Calculated properties

At the binary-encounter-Bethe (BEB) theory on G0W0 levels//ωB97X-D3(BJ) level, gaseous PdS (name: palladium monosulfide) (remark: not checked against measurements) shows a total electron-impact ionization cross section at 70 eV of 10.9 Å², a total electron-impact ionization cross section at 100 eV of 10.6 Å², a total electron-impact ionization cross section at 200 eV of 8.46 Å², a total electron-impact ionization cross section at 500 eV of 5.04 Å² and a total electron-impact ionization cross section at 1000 eV of 3.07 Å².

At the hybrid DFT (HSE06) level, Ge on the Bi site in alpha-bismuth selenide (remark: spin-orbit coupling matters here, and is left out; this method missed its lab check) shows an ε(-1/+1) − Ev of 0.37 eV and an Ec − ε(-1/+1) of 0.47 eV.

According to r²SCAN-D4/SMD//B3LYP-D4, the wet-etch step in which aqueous H2PO4⁻ breaks the Zr-O bond of the ZrO2 cluster model Zr(OH)3-OZr(OH)3 (with 3 more explicit water molecules and 1 mol dm⁻³ etchant, entering group attaches to the metal first, not the most favourable route found) (remark: this method missed its lab check; the metal has fewer neighbors than in many solids, so may react far more easily than its film; the metal may hold too few waters; ωB97M-V's barriers on metals are below measured ones; forms with a further bridge, which can be much lower, were left out) has an effective activation Gibbs energy at 25 °C (maximum rise above the lowest preceding minimum, reactants included) of 41.1 kJ/mol.

According to a mean-field microkinetic model on optB88-vdW//rev-vdW-DF2 (worse than guessing on published processes), thermal ALD of iridium on (100)-oriented iridium by sequential exposure to Ir(C2H4)2(acetylacetonate) and N2H4 (doses: 10 Pa for 2 s then 100 Pa for 10 s, with 5 s purges, acac: acetylacetonate) (remark: this model missed its lab check; the precursor already loosens a ligand as it lands; the model has no sink for the precursor's carbon, so any that stays limits growth; no sign that the precursor is stable; saturation is unsure, as dense layers rebuild the surface) has a maximum deposition temperature within the ALD window, scanned from 50 to 400 °C of 400 °C.

At the DD-PBE0 on HSE06 geometries level, Pt on Ti's site in rutile TiO2 (space group P42/mnm) (charge +2, spin 1, about C1 symmetry, nucleus: Pt with 6 O at 1.91 to 1.97 Å, part of the defect, 1.91 Å from the atom with the most spin) (remark: transition-metal guests' couplings missed their lab check; much of the isotropic part may be the PAW potential's error; the orbital term is left out, and may be large) shows an isotropic hyperfine interaction a_iso with platinum-195 of -479 MHz.

At the ωB97M-V with measured sublimation enthalpies level, MoCl5 + 5/3 Al(CH3)3 → Mo + 5/3 AlCl3 + 5/2 C2H6 (solid Mo, all other species gaseous) (remark: this method missed its lab check) shows an enthalpy change of the reaction at 298 K of -7.43 eV.

At the r²SCAN-D4//ωB97X-D3(BJ) level, the gas-phase dissociative electron attachment e⁻ + HfH(NMe2)2 → HfH(NMe2)⁻ + NMe2 (remark: not checked against measurements) shows a thermochemical onset at 0 K of 3.77 eV.

According to DFT (r2SCAN), Pt at an Ti site in a-Ti42Si8N50 (site average) (remark: not checked against measurements; a learned potential made the glass; some hops don't start from their lowest state; other atoms move most in some hops; some hops differ from the host atom's; only 2 sites gave a value; sites were chosen for an easy hop of the host's atom) has an activation energy of the vacancy hop relative to that of Ti itself (difference in barriers minus vacancy binding) of 0.28 eV.

At the DFT (r2SCAN) level, S trapped at a vacancy of Si in orthorhombic RhSi (rhodium silicide) (space group #62) (S adjacent to 6 Rh and 2 Si, including the cost of creating the vacancy, H2S as S source with H2 as by-product, elemental reservoir for the removed Si) (remark: not checked against measurements) shows an E_sol (no ZPE) of 1.55 eV and a solution energy E_sol including zero-point energy of 1.47 eV.

According to DFT (r2SCAN), Li hopping between interstitial positions in hexagonal MoC (molybdenum monocarbide) (space group #187) (remark: not checked against measurements) has an activation energy for migration within the (001) plane of 3.96 eV, an upper limit on the migration energy for diffusion in all three dimensions of 4.58 eV and a formation energy of the highest transition state for Li migration, referenced to bulk Li of 6.34 eV.

At the hybrid DFT (HSE06) level, In on the Zn site next to Cu on the Zn site in B4 zinc oxide (ground-state structure at each charge state q) (remark: its two charges lie on unlike sites or axes; not checked against measurements) shows an ε(0/+1) − Ev of 2.32 eV, a pressure derivative of the (+1/0) level position above the valence-band maximum of 2 meV/GPa and a pressure derivative of the (+1/0) level depth below the conduction-band minimum of 14 meV/GPa.

At the LAK on r²SCAN geometries level, a Ga atom (bonded to 4 O; 2.38 Å from the defect) at interstitial H (charge +1; as a hydroxyl; nearest metals Ga at 2.4 Å, Zn at 2.6 Å, Zn at 2.6 Å, Ga at 2.6 Å and Zn at 2.7 Å) in a-GaZnO (Ga:Zn = 1:1) (remark: such values missed their lab check; a learned potential made the glass) shows a ⁷¹Ga quadrupolar coupling constant C_Q of -8.8 MHz.